When the reaction O-Hf(NEtMe)(OH)2* + H2O → O-Hf(OH)3* + HNEtMe (co-reactant's ligand exchange; following O-H* + Hf(NEtMe)4 → O-Hf(NEtMe)3* + HNEtMe and then O-Hf(NEtMe)3* + H2O → O-Hf(NEtMe)2(OH)* + HNEtMe and then O-Hf(NEtMe)2(OH)* + H2O → O-Hf(NEtMe)(OH)2* + HNEtMe; the grafted Hf is bonded to one O and one OH of the surface) on low-cristobalite SiO2(101) with 4.9 single silanol groups per square nanometre (1.63 nm² cell) is calculated with rev-vdW-DF2//r2SCAN+rVV10 (remark: r2SCAN+rVV10 missed its lab check on barriers), the E_a from the adsorbed state is 0.13 eV, the TS energy vs. separated reactants is -0.48 eV, the E_a,rev (from adsorbed products) is 1.01 eV and the overall activation energy, largest rise from any state to a later one, with desorption included is 0.96 eV.
When the reaction Hf* + 4 F* + 2 CO(g) → Hf vacancy + HfF4(CO)2(g) at a top Hf atom (originally bonded to 6 F) on HfF4(100) (1.52 nm² cell) is calculated with RPBE//r2SCAN+rVV10 (remark: not checked against measurements), the total reaction energy per atom removed is 0.65 eV.
When the gas-phase reaction AlCp → Al + Cp is calculated with a collision-limit estimate on PBE0-D3(BJ) with Lindemann falloff (remark: not checked against measurements), the log10 of the upper limit to the rate constant in s⁻¹ at 300 °C in 100 Pa of N2 is -17.5.
We ran r2SCAN+rVV10//rev-vdW-DF2 on the elementary step CHNH2* → NH2* + CH* on the Ru/Si-terminated (110) surface of RuSi in the CsCl structure type (remark: the same calculation in rev-vdW-DF2 missed its lab check) and found that its forward activation barrier from the adsorbed reactant is 1.40 eV.
When the reaction O-H* + HfCp(NMe2)3 → O-Hf(C5H5)(NMe2)2* + HNMe2 (HfCp(NMe2)3 = (cyclopentadienyl)tris(dimethylamido)hafnium) at a full inhibitor layer of ethanethiol (bound by EtSH + OH* → C2H5S* + H2O; 3.3 per nm²) on OH-terminated amorphous HfO2 (6.7 OH nm⁻²) (1.19 nm² cell, gas at 10 Pa) is calculated with transition-state theory on optB88-vdW//r2SCAN+rVV10 (remark: not checked against measurements; a surface atom is drawn up, over an unknown barrier; an unconfirmed saddle; one patch of a glass that a learned potential made; with estimated vibrations), the log10 of the site-normalised net rate (s⁻¹) at 150 °C, parallel reactions not considered is -1.9, the log10 of the site-normalised net rate (s⁻¹) at 250 °C, parallel reactions not considered is -2.4 and the log10 of the site-normalised net rate (s⁻¹) at 350 °C, parallel reactions not considered is -2.7.
We ran DFT-r2SCAN on an ordered alloy with Sc substituting for 1 of 2 Ga atoms in GaN (P6_3mc, hexagonal) (wurtzite structure, neutral GaScN2 cell of symmetry P3m1, Sc fills whole (0001) planes, in shear on (10-10) along [-12-10], other stresses relaxed) (remark: on a coarse k-mesh that may miss the band edges) and found that its HOMO–LUMO gap at the maximum r2SCAN stress (zero if the dopant introduces carriers) is 2.01 eV.
When Ta(CH3)3Cl* + AlH(CH3)2Cl* → Ta(CH3)4Cl* + AlH(CH3)Cl* on Al3Ta(110) (Al termination) is calculated with optB88-vdW//rev-vdW-DF2 (remark: this method puts whole depositions too far uphill), the Δ_rE for separately adsorbed species is 0.62 eV.
When Cu_Hf in hafnon (HfSiO4) (in its lowest form at each charge) is calculated with DFT-HSE06 (remark: the supercell may bias an open shell's anisotropy; not checked against measurements), the lowest principal value of the force dipole tensor at defect charge q = -2, Fermi level at the top of the valence band (positive when it dilates the crystal) is -1.8 eV, the second-largest principal value of the elastic dipole tensor P_ij at q = -2 with the Fermi level at the valence band edge (positive sign for expansion) is -0.1 eV and the highest elastic dipole principal value for the defect with charge -2, Fermi level at the top of the valence band (expansion positive) is 10.4 eV.
We ran RPBE on a 6-atom Pt cluster on Mo(110) (unreacted with the surface) (remark: the same calculation in r2SCAN+rVV10 missed its lab check) and found that its energy of the heaped or upright form less the flat-lying form is 2.32 eV.
When defective SrTiO3 in the perovskite structure with 2 H_int and 1 strontium vacancy per 8-formula-unit cell (lowest arrangement found, stress-free, space group Pm, pseudocubic axes a ≤ b ≤ c) is calculated with PBEsol on r2SCAN+rVV10 geometries (remark: not checked against measurements), the mean Born effective charge Z*_aa of O is -3.04 e, the average Z*_bb(O) is -2.85 e, the mean oxygen Born dynamical charge along c is -2.89 e, the mean Born effective charge Z*_aa of H is 0.39 e, the average Z*_bb(H) is 0.44 e and the mean hydrogen Born dynamical charge along c is 0.37 e.
We ran HSE06 on r2SCAN geometries on a Ga atom (bonded to 5 O at 1.81 to 2.06 Å) in amorphous In-Ga-Zn oxide (In:Ga:Zn = 3:1:2) (defect-free, quenched sample 7) (remark: such values missed their lab check; a learned potential made the glass) and found that its C_Q(⁷¹Ga) is -13.7 MHz.
When an O atom (of a hydroxyl; neighbours In at 2.13 Å (which has 4 O), In at 2.25 Å (6 O), In at 2.40 Å (6 O); H at 0.978 Å; 0.98 Å from the defect) at an O vacancy holding two H (charge +2; as one H on metal and a hydroxyl; the missing O was bonded to 2 In and 2 Zn; nearest metals In at 1.9 Å, In at 2.1 Å, Zn at 2.4 Å, Zn at 3.1 Å and Ga at 3.6 Å) in amorphous InGaZnO4 of low density (5.53 g/cm³) is calculated with DFT-r2SCAN (remark: such values missed their lab check; a learned potential made the glass), the electric quadrupole coupling constant C_Q of the O-17 nucleus is -5.95 MHz and the EFG asymmetry parameter η is 0.40.
When the second intermediate in the aqueous cleavage of the Si-N bond of SiF3-NH2 (a cluster model of silicon nitride) by F⁻ (3 further explicit waters, etchant at 1 mol/L, associative path; at this point: adduct) is calculated with ωB97M-V/SMD//B3LYP-D4, the Si-N Wiberg bond order (bond to the leaving group) is 0.63, the charge of the central Si in Knizia's intrinsic atomic orbital scheme is 1.95 e, the leaving-nitrogen IAO charge is -1.00 e and the WBI of the newly formed Si–O bond is 0.34.
We ran r2SCAN+rVV10 + harmonic transition-state theory on rescaled r2SCAN geometries and vibrations on H migration by the interstitial mechanism in MoN (Pnma) (no tunneling, in the fastest direction, along [010]) (remark: not checked against measurements; most of the impurity would be trapped at vacancies, so a measured diffusivity would be lower) and found that its log₁₀ D (D in m²/s) at 100 °C is -14.3, its log₁₀ D (D in m²/s) at 400 °C is -10.5, its log₁₀ D (D in m²/s) at 800 °C is -8.8, its activation energy for diffusion from the Arrhenius slope at 400 °C is 0.62 eV and its common logarithm of the diffusion frequency factor D₀ in m²/s at 400 °C is -5.9.
When the gas-phase reaction Y(OEt)3 + H2O → Y(OH)(OEt)2 + EtOH is calculated with r2SCAN-D4//PBE0-D3(BJ) (remark: not checked against measurements), the reaction enthalpy at 298 K is 6.5 kJ/mol.
We ran r2SCAN+rVV10 with spin–orbit coupling on In_Sn point defect in unsupported puckered 2D SnS (remark: one charge is never the lowest in HSE06 (negative U); such values missed their lab check) and found that its E(+/0) - E_VBM is 0.73 eV, its E_CBM - E(+/0) is 1.06 eV, its ε(+1/0) − E_vac is -4.23 eV, its E(0/−) - E_VBM is 0.82 eV, its E_CBM - E(0/−) is 0.97 eV and its ε(0/-1) − E_vac is -4.14 eV.